r2SCAN+rVV10//rev-vdW-DF2 predicts that O₂ adsorbed on the Ru(101̄5) surface with 1.8 preadsorbed EtCp ligands per nm² (1.69 nm² cell) (remark: the same calculation in rev-vdW-DF2 missed its lab check on clean surfaces; an adsorbed state may be short-lived; it may split as it lands; the clean surface's cell may differ in width) has a change in adsorption energy from the clean surface (positive if weaker) of 0.53 eV.